Computed values

Crystal, System, Theory, Remark, O 1s binding energy shift relative to the average inside the defect-free amorphous SiO2 [eV], "Initial-state (IS) core-level shift ΔE_IS of O 1s, with the mean binding energy inside the defect-free amorphous SiO2 taken as zero [eV]", Screening contribution to the O 1s binding-energy shift with respect to the average inside the a-SiO2 without the defect [eV]
SiO2 on Si(001) under 1.5% biaxial tension, O atom (bonded to 2 Si at 1.60 to 1.62 Å with an angle of 149°; 4.3 Å from the defect's centre; 4.2 Å into the amorphous SiO2 from the interface) at interstitial H (charge -1; 5.3 Å into the amorphous SiO2 from the interface) in a stack, PBEsol ΔSCF on HSE06 geometries, atoms' shifts narrowly missed their lab check; one small model of the interface, -0.76, -0.61, -0.15